Simulation summary

Q: What does r2SCAN meta-GGA give for a (121) slab of Hf5Ge4 (Pnma)?
A: The surface energy is 1.79 J/m2.

Q: What does r2SCAN+rVV10 give for a (102) slab of Ta2Ir2GaSb (I-42d)?
A: The surface energy is 2.58 J/m2.

Task: estimate the r2SCAN meta-GGA result for a (211) slab of MnFe6Si (Pm-3).
Answer: surface energy 2.01 J/m2

Task: estimate the r2SCAN+rVV10 result for a (01-12) slab of Zr3C (P-3m1).
Answer: surface energy 1.80 J/m2

Q: What does r2SCAN meta-GGA give for a (100) slab of B37N35 (Cm) (remark: may be polar)?
A: The surface energy is 3.82 J/m2.

Q: What does r2SCAN meta-GGA give for a (11-20) slab of ordered Mg0.5Zn0.5O (P3m1)?
A: The surface energy is 1.35 J/m2.

Q: What does r2SCAN+D4 give for a (01-12) slab of GaTe3 (P-3m1) (remark: perhaps lowered by a distortion)?
A: The surface energy is 0.19 J/m2.

Q: What does r2SCAN meta-GGA give for a (010) slab of LaMoN3 (C2/c)?
A: The surface energy is 0.95 J/m2.

Task: estimate the r2SCAN meta-GGA result for a (130) slab of Sc2HfN3 (Immm).
Answer: surface energy 1.53 J/m2

Task: estimate the r2SCAN meta-GGA result for a (001) slab of tetragonal strontium tungstate.
Answer: surface energy 0.54 J/m2

Q: What does r2SCAN meta-GGA give for a (131) slab of TiIr (Cmcm)?
A: The surface energy is 2.24 J/m2.

Task: estimate the r2SCAN meta-GGA result for a (0001) slab of LaNi4B (P6/mmm) (spin-restricted).
Answer: surface energy 1.67 J/m2